Computed values

hafnium zirconium titanium nitride (HfZr2Ti5N8) [No. 160] / PET-OMat-S (machine-learned potential) / elastic constant C44: 165.2 GPa / Voigt-Reuss-Hill Poisson ratio ν_VRH: 0.261